{"compound": "tetragonal Au2GaInY", "space_group": "P4/nmm, tetragonal", "method": "r²SCAN", "average Y Bader charge [e]": 1.81, "average Au Bader charge [e]": -1.22, "average In Bader charge [e]": 0.33, "average Ga Bader charge [e]": 0.30}
{"compound": "hexagonal AmZn5", "space_group": "P6/mmm, hexagonal", "method": "r²SCAN", "average Am Bader charge [e]": 1.13, "average Zn Bader charge [e]": -0.23}
{"compound": "tetragonal H8HfK2Sr", "space_group": "I-4, tetragonal", "method": "r²SCAN", "average K Bader charge [e]": 0.80, "average Sr Bader charge [e]": 1.53, "average Hf Bader charge [e]": 2.09, "average H Bader charge [e]": -0.65}
{"compound": "orthorhombic Se4SnZr", "space_group": "Pmn21, orthorhombic", "method": "r2SCAN+rVV10", "average Zr Bader charge [e]": 2.06, "average Sn Bader charge [e]": 1.36, "average Se Bader charge [e]": -0.86}